First-principles data

We ran LDA on Hf4TaN4 in I4/m and found that its energy of formation is -1.84 eV/atom.
We ran r²SCAN on La4PdIn12 in Im-3m and found that its volume is 26.0 Å³/atom.
We ran HSE06 on triclinic Bi15 O48 Os1 Sc16 in P1, No. 1 and found that its calculated band gap is 2.11 eV.
When tetragonal Cr1 Pd6 Te2 in I4mm, No. 107 is calculated with r²SCAN, the shear modulus is 33 GPa and the Young's modulus is 89 GPa.